DFT results

When CSiO4 (#22) is calculated with SevenNet-0+D3(BJ) (machine-learned potential), the formation enthalpy is -1.80 eV atom⁻¹.
When SnSi3O8 (P-4m2) is calculated with SevenNet-0 (machine-learned potential), the formation enthalpy is -2.41 eV atom⁻¹.
When PbMgSSe (#123) is calculated with r²SCAN, the formation enthalpy is -0.96 eV atom⁻¹.
When KLaHfZrO6 (#216) is calculated with r²SCAN (remark: doubtful: it includes the strain energy of another functional's geometry), the formation enthalpy is -3.50 eV atom⁻¹.
We ran PBE on In2GaSc2Sb5 (Imm2) and found that its formation enthalpy is -0.21 eV atom⁻¹.
When RbSnBr2I (#123) is calculated with MS2 (remark: doubtful: it includes the strain energy of another functional's geometry), the formation enthalpy is -1.19 eV atom⁻¹.
When HfTa2Nb2N5 (#160) is calculated with PET-OMat-S (machine-learned potential), the formation enthalpy is -1.10 eV atom⁻¹.
We ran PET-OMat-S (machine-learned potential) on HfNb5C3Ge3 (#156) and found that its formation enthalpy is 0.17 eV atom⁻¹.
We ran PBE on YSc2Ga3N6 (#8) (remark: doubtful: it includes the strain energy of another functional's geometry) and found that its formation enthalpy is -1.01 eV atom⁻¹.
When WTaS3Se (P3m1) is calculated with PBE+D3(BJ), the formation enthalpy is -0.95 eV atom⁻¹.
We ran PBE on HgSnSiO (R3m) and found that its formation enthalpy is -0.14 eV atom⁻¹.
When In2PSb (#160) is calculated with vdW-DF, the formation enthalpy is -0.14 eV atom⁻¹.
We ran PBEsol on YSc3InN5 (#8) and found that its formation enthalpy is -1.56 eV atom⁻¹.
When La2SbBi (R-3m) is calculated with r²SCAN (remark: doubtful: it includes the strain energy of another functional's geometry), the formation enthalpy is -1.42 eV atom⁻¹.
We ran PW91 on Cs4SnTeS3 (#9) (remark: doubtful: it includes the strain energy of another functional's geometry) and found that its formation enthalpy is -0.96 eV atom⁻¹.
When TiRuNi2Si8 (#10) is calculated with PET-OMat-S (machine-learned potential), the formation enthalpy is -0.28 eV atom⁻¹.
We ran r²SCAN on Ca2HfZrO6 (#123) and found that its formation enthalpy is -3.44 eV atom⁻¹.
When TaNb2BiO10 (#81) is calculated with PBE (remark: doubtful: it includes the strain energy of another functional's geometry), the formation enthalpy is -2.11 eV atom⁻¹.
We ran rev-vdW-DF2 on Mg2CdSn5O8 (Pm) and found that its formation enthalpy is -1.65 eV atom⁻¹.
When LuSiGeTaO8 (#119) is calculated with LDA, the formation enthalpy is -2.99 eV atom⁻¹.
We ran r²SCAN on sodium zinc orthosilicate (Na2ZnSiO4) (#20) and found that its formation enthalpy is -2.37 eV atom⁻¹.
We ran r²SCAN on HfTaN2 (#5) and found that its formation enthalpy is -1.52 eV atom⁻¹.
We ran PBE on PbSi4C5 (#119) and found that its formation enthalpy is 0.20 eV atom⁻¹.
When SnSiGe2 (#156) is calculated with PBEsol, the formation enthalpy is 0.08 eV atom⁻¹.
We ran PBE on Al4P3As (#8) and found that its formation enthalpy is -0.59 eV atom⁻¹.
We ran PBE+D3(BJ) on WMoTe4 (#6) and found that its formation enthalpy is -0.18 eV atom⁻¹.
We ran PET-OMAD-S (machine-learned potential) on InGa3Sb4 (#25) and found that its formation enthalpy is -0.10 eV atom⁻¹.
When NiW3 (#225) is calculated with MACE-MPA-0 (machine-learned potential), the formation enthalpy is 0.26 eV atom⁻¹.
When Ba3HfZr2O9 (#123) is calculated with SevenNet-0+D3(BJ) (machine-learned potential), the formation enthalpy is -3.41 eV atom⁻¹.
We ran MACE-MPA-0 (machine-learned potential) on CsPbI2Br perovskite (#123) and found that its formation enthalpy is -1.26 eV atom⁻¹.
We ran PBE+D3(BJ) on Mg3ZnS4 (#221) and found that its formation enthalpy is -1.36 eV atom⁻¹.
When InAg3O2 (#166) is calculated with PBEsol, the formation enthalpy is -0.17 eV atom⁻¹.